{"formula": "MgLa2MnC", "sg": "#123", "case": "nitrogen-on-carbon substitution (N_C), 1 in every 6 substituted", "xc": "DFT-PBEsol", "ΔE_sub [eV]": -2.31}
{"formula": "RbGeF2Cl", "sg": "#11", "case": "oxygen-on-chlorine substitution (O_Cl), 1 in every 6 substituted", "xc": "r2SCAN+D3(BJ)-ATM", "ΔE_sub [eV]": 0.41}
{"formula": "Hf2PdSb3", "sg": "#115", "case": "gold-on-palladium substitution (Au_Pd), 1 in every 4 substituted", "xc": "r2SCAN+SOC", "remark": "doubtful: it includes the strain energy of another functional's geometry", "ΔE_sub [eV]": 0.32}
{"formula": "ordered Sc0.25In0.25Al0.5N", "sg": "#156", "case": "oxygen-on-nitrogen substitution (O_N) (site 1 of 8), 1 in every 32 substituted", "xc": "MACE-MPA-0 (machine-learned potential)", "ΔE_sub [eV]": -2.98}
{"formula": "half-Heusler HfIrSb", "sg": "F-43m", "case": "Y substituting for Hf, 1 in 16", "xc": "DFT-r2SCAN", "ΔE_sub [eV]": 0.26}
{"formula": "La2Pd3TiSn4", "sg": "#21", "case": "bismuth-on-tin substitution (Bi_Sn) (site 2 of 3), 1 in every 12 substituted", "xc": "DFT-PBEsol", "ΔE_sub [eV]": 0.68}
{"formula": "FeAl6", "sg": "#63", "case": "germanium-on-aluminum substitution (Ge_Al) (site 2 of 3), 1 in every 24 substituted", "xc": "r2SCAN+rVV10+SOC", "remark": "doubtful: it includes the strain energy of another functional's geometry", "ΔE_sub [eV]": 0.70}
{"formula": "CaIrAl4Si2", "sg": "#123", "case": "strontium-on-calcium substitution (Sr_Ca), 1 in every 4 substituted", "xc": "DFT-r2SCAN", "ΔE_sub [eV]": -0.11}
{"formula": "Pb7S4Se3", "sg": "#1", "case": "tellurium-on-selenium substitution (Te_Se) (site 2 of 3), 1 in every 6 substituted", "xc": "DFT-PBEsol", "ΔE_sub [eV]": 0.66}
{"formula": "AuCuSn2", "sg": "#2", "case": "arsenic-on-tin substitution (As_Sn) (site 3 of 3), 1 in every 12 substituted", "xc": "DFT-HSE06", "ΔE_sub [eV]": 0.50}
{"formula": "Mg2YPd5", "sg": "I4/mmm", "case": "In substituting for Mg, 1 in 8", "xc": "DFT-r2SCAN", "ΔE_sub [eV]": 0.06}
{"formula": "ε-FeSi-type NiSi", "case": "indium-on-silicon substitution (In_Si), 1 in every 16 substituted", "xc": "DFT-PBEsol", "ΔE_sub [eV]": 1.04}
{"formula": "ordered Mg0.125Cd0.875Te", "sg": "#121", "case": "aluminum-on-cadmium substitution (Al_Cd) (site 3 of 3), 1 in every 14 substituted", "xc": "DFT-PBEsol", "ΔE_sub [eV]": 0.98}
{"formula": "InGa3Al2As6", "sg": "P1", "case": "Si substituting for As (site 6 of 6), 1 in 12", "xc": "DFT (LDA)", "remark": "doubtful: it includes the strain energy of another functional's geometry", "ΔE_sub [eV]": 1.81}
{"formula": "Hf5Zn", "sg": "Cmmm", "case": "Mo substituting for Hf (site 1 of 3), 1 in 30", "xc": "DFT-PBEsol", "ΔE_sub [eV]": 0.22}
{"formula": "Ba3Au2Zn2P4", "sg": "P-3m1", "case": "Al substituting for Zn, 1 in 8", "xc": "r2SCAN+SOC", "remark": "doubtful: it includes the strain energy of another functional's geometry", "ΔE_sub [eV]": -0.01}
{"formula": "Ta2NbV2N5", "sg": "#156", "case": "titanium-on-vanadium substitution (Ti_V) (site 1 of 2), 1 in every 8 substituted", "xc": "r2SCAN+SOC", "ΔE_sub [eV]": -0.77}
{"formula": "Zr3AlC2 MAX phase", "sg": "P63/mmc", "case": "O substituting for C, 1 in 12", "xc": "DFT-PBEsol", "ΔE_sub [eV]": -3.74}
{"formula": "Mg4La2PdAu", "sg": "#38", "case": "copper-on-gold substitution (Cu_Au), 1 in every 4 substituted", "xc": "DFT-HSE06", "remark": "doubtful: it includes the strain energy of another functional's geometry", "ΔE_sub [eV]": 1.37}
{"formula": "ZrNi2Al5", "sg": "#139", "case": "titanium-on-zirconium substitution (Ti_Zr), 1 in every 5 substituted", "xc": "MS0", "remark": "doubtful: it includes the strain energy of another functional's geometry", "ΔE_sub [eV]": 0.56}
{"formula": "Li2InAlSe4", "sg": "I-42m", "case": "Ti substituting for In, 1 in 4", "xc": "DFT-PBEsol", "ΔE_sub [eV]": -0.41}
{"formula": "Cu2HgSiS2Se2", "sg": "#5", "case": "boron-on-silicon substitution (B_Si), 1 in every 4 substituted", "xc": "DFT-PBEsol", "ΔE_sub [eV]": 1.05}
{"formula": "Pd4In3", "sg": "#148", "case": "tin-on-indium substitution (Sn_In), 1 in every 12 substituted", "xc": "DFT-r2SCAN", "ΔE_sub [eV]": 0.20}
{"formula": "PbCd3SSe3", "sg": "#25", "case": "antimony-on-lead substitution (Sb_Pb), 1 in every 4 substituted", "xc": "DFT-r2SCAN", "ΔE_sub [eV]": 1.33}